Computed values

| formula | symmetry | case | method | remark | result |
|---|---|---|---|---|---|
| MnTiS8 | P422 | - | r²SCAN+SOC | - | density of states within about 0.2 eV of the Fermi level 0.241 states/eV per atom |
| ordered ZnS0.25Se0.75 | Pmm2 | - | HSE06 | - | mean electron mass 0.15 electron masses |
| GaBNSb | P3m1 | - | r2SCAN | - | density of states within about 0.4 eV of the Fermi level 0.137 states/eV per atom |
| Al2Ba2P2O | I4/mmm | keeping the Ba2Sc2P2O lattice | r2SCAN | - | density of states within about 0.2 eV of the Fermi level 0.378 states/eV per atom |
| Ca2Zr2S3O3 | Fmm2 | - | LDA | doubtful: it includes the strain energy of another functional's geometry | energy of formation -2.8 eV per atom |
| C2Br6Zn | P2_1/c | under 2 GPa pressure | HSE06+D3 | - | calculated band gap 3.4 eV |
| HfPdSb | P-62m | - | LDA | - | volume 19 Å³ per atom |
| SiSn | Fm-3m | - | LDA | - | energy of formation 0.3 eV per atom |
| GaLi7 | P-1 | - | r2SCAN | - | volume 18 Å³ per atom |
| Ti2Si5C7 | R3m | - | PBEsol | doubtful | hole mass (harmonic mean over directions) 0.935 m_e |
| CoPd6 | C2/m | keeping the Pd6Pt lattice | HSE06 | - | calculated band gap 0.0 eV |
| Pt2Mg4YSr | Amm2 | -1% [100] uniaxial strain | HSE06 | - | volume 23 Å³ per atom |
| ordered TiReS3.5Te0.5 | Pm | - | r²SCAN+D3(BJ) | - | density of states within about 0.4 eV of the Fermi level 0.285 states/eV per atom; shear modulus (Hill average) 32.78 GPa; Young's modulus (Hill average) 81.08 GPa; Poisson's ratio (Hill average) 0.236 |
| Li2O | Pnma | biaxially strained by -1.5% in the (100) plane | r2SCAN | doubtful | hole mass (harmonic mean over directions) 1.529 m_e |
| SnTiSr2O6 | Pmm2 | - | HSE06 | - | density 5.745 g/cm³; mean distance to the nearest neighbour 2.088 Å; lattice constant a 3.981 Å; lattice constant b 7.919 Å; lattice constant c 4.014 Å; mean distance from the Sr site to its 12 nearest neighbours 2.819 Å |
| BiLuO2 | R-3m | +1.5% [0001] uniaxial strain | PBEsol | - | calculated band gap 0.0 eV |